Computed values

2D SiTe (monolayer, SnS prototype), relaxed from a polar start; r2SCAN+rVV10 (remark: not checked against measurements; another form is lower than the polar one); E$_{VBM}$ − E$_{vac}$,above at k = 0.74·ΓX: -3.721 eV; conduction-band minimum (CBM) located 0.80 of the way from Γ to Y, measured from the upper-surface vacuum level: -3.322 eV
Ge(111), with one Br on each top Ge atom, etch step (*Ge)3GeBr + Br2(g) → (*Ge)2GeBr2 + *GeBr (Br2 breaking the Ge-Ge back bond), 1.25 nm² cell; HSE06-D3(BJ)//r2SCAN+rVV10 (remark: its k-points omit Γ, so the gap may be too wide); calculated gap between the highest occupied and lowest unoccupied levels of the thin slab before reaction, including surface states: 1.68 eV; highest occupied level of the slab relative to the vacuum level before reaction: -6.07 eV; lowest unoccupied level of the slab relative to the vacuum level before reaction: -4.39 eV
SiH$_{3}$-SiH$_{3}$ as a silicon cluster model, Si-Si bond oxidized by HO$_{2}$⁻(aq), 1 extra explicit H2O, etchant concentration 1 mol/L, multi-step oxidative route; ωB97M-V/SMD//B3LYP-D4 (remark: this method missed its lab check; with so few waters the barrier may be far off); gas-phase electronic contribution to the activation free energy at 25 °C: -120.7 kJ/mol; continuum solvation contribution to the Gibbs energy of activation at 25 °C: 114.0 kJ/mol; ΔZPE term of the free-energy barrier ΔG‡ at 25 °C: 3.5 kJ/mol; thermal enthalpy correction to ΔG‡ (excluding ZPE) at 25 °C: 0.9 kJ/mol; entropic barrier −TΔS‡ at 25 °C: 40.0 kJ/mol
polar orthorhombic HfO$_{2}$ [Pca2$_{1}$, orthorhombic], Ti–vacancy defect pair (TiHf–VO), charge +1, spin 1/2, on the O site with 4 Hf at a mean 2.18 Å, about C1 symmetry, nucleus: Hf with 7 O at 2.03 to 2.26 Å, 3.36 Å from the atom with the most spin; PBEsol on HSE06 geometries (remark: the electron may be partly the host's own); ∫(ρ↑ − ρ↓) dV over the atom's Voronoi cell: 0.006 electrons
zinc-blende GaAs [F-43m], As on Ga's site next to Be on Ga's site, charge 0, spin 1/2, about Cs symmetry, nucleus: Ga with 4 As at 2.45 to 2.46 Å, 10.14 Å from the atom with the most spin; DD-PBE0 on HSE06 geometries; ∫(ρ↑ − ρ↓) dV over the atom's Voronoi cell: 0.010 electrons
wurtzite AlN [P6$_{3}$mc, hexagonal], Co-on-Al substitution (CoAl), charge -1, spin 3/2, about C3v symmetry, nucleus: Al with 4 N at 1.86 to 1.90 Å, 3.07 Å from the atom with the most spin, mean of 3 alike; HSE06 hybrid DFT; ²⁷Al nuclear quadrupole coupling constant (NQCC): -2.84 MHz; asymmetry parameter η: 0.01; ∫(ρ↑ − ρ↓) dV over the atom's Voronoi cell: 0.004 electrons; p-orbital spin population in the atom's PAW sphere: 0.001 electrons; d-projected spin magnetization within the atom's PAW sphere: 0.001 electrons
wurtzite GaN [P6$_{3}$mc, hexagonal], Li-on-Ga substitution (LiGa), charge state 0, 2 unpaired spins, defect concentration 1e20 cm⁻³; r2SCAN + T-matrix and Boltzmann transport (remark: this method missed its lab check; leaves out scattering by the defect's spin or reorientation; the change in the bonds probably reaches beyond the atoms calculated; sensitive to a small gap between the defect's levels); average phonon-defect scattering rate at 1 THz: 0.35 ns⁻¹; average phonon-defect scattering rate at 1.5 THz: 1.7 ns⁻¹; average phonon-defect scattering rate at 2 THz: 4.9 ns⁻¹; average phonon-defect scattering rate at 3 THz: 25 ns⁻¹; average phonon-defect scattering rate at 4 THz: 81 ns⁻¹; average phonon-defect scattering rate at 6 THz: 80 ns⁻¹
SiO$_{2}$(101) (α-cristobalite, 4.9 single silanols/nm²), reaction O-BMe2* + NH3 → O-BMe(NH2)* + CH4 (co-reactant's ligand exchange; following O-H* + BMe3 → O-BMe2* + CH4; the grafted B is bonded to one O of the surface), calculated in a cell of 1.63 square nanometers; r2SCAN+rVV10 (remark: not checked against measurements); adsorption energy prior to reaction (negative values indicate binding): -0.98 eV; overall reaction energy ΔE (isolated reactants → isolated products): -1.28 eV; net energy change from isolated reactants to isolated products at the most favorable site examined: -1.41 eV; reaction energy ΔE$_{r}$ before product desorption, referenced to the separated reactants: -1.47 eV; E$_{des}$ of the gas-phase product: 0.19 eV